According to r2SCAN+rVV10, monoclinic Rb₃GaSe₃ in C2/m has an electron mass (at 16° from [101]) of 0.26 m_e, an electron mass (along b) of 0.29 m_e and an electron mass (at 9° from [10−1]) of 0.35 m_e.
At the r2SCAN+rVV10 level, orthorhombic KLiPuSe₃ in Cmcm shows an electron mass (along c) of 2.7 m_e and an electron mass (along a) of 7.8 m_e.